Computed values

r²SCAN gives the point defect Ar_i in tetragonal barium metatitanate (remark: the perfect host is probably unstable at 0 K; the guest may have taken a host atom's site; this charge state isn't settled) a Bader charge on Ar for defect charge state q = +3 of -0.03 e.
HSE predicts that a regular Si atom (as a self-trapping site) near the interface of SiO2 on Si3N4 (d = 2.4 Å from interface 1 into a-Si3N4, local coordination 4 × N) (remark: one site in one model; this method missed its lab check) has a Fermi-contact term A_iso for Si-29, atom of highest spin density, q = -1 of -1051.6 MHz.
binary-encounter-Bethe (BEB) theory on G0W0 levels//ωB97X-D3(BJ) gives gaseous SiCl3(NMe2) (name: trichloro(dimethylamino)silane) (remark: not checked against measurements) a k_iz (Maxwellian, T_e = 2 eV) of 3.7e-16 m³/s, a k_iz (Maxwellian, T_e = 3 eV) of 3.5e-15 m³/s, a k_iz (Maxwellian, T_e = 5 eV) of 2.5e-14 m³/s and a k_iz (Maxwellian, T_e = 10 eV) of 1.4e-13 m³/s.
RPBE + Boltzmann transport predicts that L12 ScIr3 (remark: the same calculation in r2SCAN missed its lab check) has a phonon-limited electrical resistivity at 295 K of 23.0 μΩ·cm and a phonon-limited electrical resistivity at 373 K of 28.8 μΩ·cm.
LAK on r2SCAN geometries predicts that a Zn atom (bonded to 4 O; 3.90 Å from the defect) at an O vacancy holding one H (charge +1; as H on metal; the missing O was bonded to 1 Ga and 3 Zn; nearest metals Zn at 1.9 Å, Ga at 2.0 Å, Zn at 2.0 Å, Zn at 2.4 Å and Zn at 3.1 Å) in a-Ga-Zn-O (cation ratio Ga:Zn = 1:5) (remark: such values missed their lab check; a learned potential made the glass) has a ⁶⁷Zn quadrupole coupling constant (C_Q) of 21.6 MHz.
LAK on r2SCAN geometries gives an O atom (bonded to 1 In and 2 Ga; 1.98 Å from the defect) at interstitial H (charge -1; as a hydroxyl; nearest metals Ga at 2.5 Å, In at 2.5 Å, In at 2.9 Å, In at 2.9 Å and Ga at 2.9 Å) in a-In-Ga-O (cation ratio In:Ga = 2:1) (remark: such values missed their lab check; a learned potential made the glass; metals trap two of the electrons, and in HSE06 such forms are almost never as stable as charge +1; includes a lasting rearrangement of the glass) a ¹⁷O quadrupolar coupling constant C_Q of 3.69 MHz.
r2SCAN+rVV10//rev-vdW-DF2 predicts that SiHCl3 adsorbed at 13.4 Si nm⁻² precoverage on the Ni-terminated δ-Ni2Si(100) surface (axes b<a<c) (lateral cell area: 1.05 nm²) (remark: the same calculation in rev-vdW-DF2 missed its lab check on clean surfaces; an adsorbed state may be short-lived; it may split as it lands; it binds differently on the clean surface) has a ΔE_ads relative to the clean surface (positive = weaker adsorption) of 1.33 eV.
r²SCAN predicts that cubic RhAl (rhodium aluminide) [Pm-3m] (under [100] uniaxial tensile stress) (remark: past the first instability in r2SCAN) has a transverse strain ε_⊥ orthogonal to [010] and the load under an applied tensile strain of 42.5% of -9.8 %, a transverse strain ε_⊥ orthogonal to [010] and the load under an applied tensile strain of 45% of -10.1 %, a transverse strain ε_⊥ orthogonal to [010] and the load under an applied tensile strain of 47.5% of -10.3 %, a transverse strain ε_⊥ orthogonal to [010] and the load under an applied tensile strain of 50% of -10.6 %, a transverse strain ε_⊥ orthogonal to [010] and the load under an applied tensile strain of 52.5% of -10.8 % and a transverse strain ε_⊥ orthogonal to [010] and the load under an applied tensile strain of 55% of -11.0 %.
r²SCAN predicts that the point defect Hg_Ga in zincblende gallium monophosphide [F-43m] (defect charge of -1) (remark: such values missed their lab check, which had only other elements; one k-point can split like atoms by about 0.3 eV) has an average change in phosphorus 2p binding energy from its perfect-crystal value for 4 atoms 2.5 Å from the defect center (initial-state approximation) of -0.58 eV and an average change in gallium 2p binding energy from its perfect-crystal value for 12 atoms 3.9 Å from the defect center (initial-state approximation) of -0.37 eV.
r2SCAN+rVV10 gives Ni/Ir(111) (single adatom, 3% biaxial compression) an adatom–Ir bond length (shortest) at the lowest-barrier diffusion transition state of 2.36 Å, a height h at the TS of the most favorable hop, above the top atom of the clean surface of 1.95 Å, a Bader charge at the transition state for the most favourable hop of 0.37 e and an absolute value of the Hirshfeld-projected spin moment on the adatom, easiest-hop TS of 0.93 μB.
r2SCAN+rVV10 predicts that the etch step (*Ge)2(*GeI)GeI + HI(g) → (*Ge)(*GeI)GeI2 + *GeH (HI breaking the Ge-Ge back bond) on Ge(100)-(2×1), with one I on each dimer atom (1.28 nm² cell) has a zero-point energy correction to the barrier relative to the adsorbed reactant of -0.06 eV, a ΔE_ZPE of the transition state vs. separated reactants of -0.06 eV, a ΔZPE_ads (before reaction) of 0.01 eV and a zero-point energy difference, product minus isolated reactants of 0.06 eV.
TASK gives a near-interfacial H_i defect in the a-Al2O3/single-layer WSe2 heterostructure (0.4 Å from interface 2 on the monolayer WSe2 side, q = +1: bonded to 1 O, q = -1: bonded to 1 Al) (remark: one site in one model; includes a wider rearrangement of the stack; not converged with the cell's size; its depth differs with its charge; the same calculation in HSE06 missed its lab check) an effective correlation energy U_eff at charge state 0 of -1.91 eV.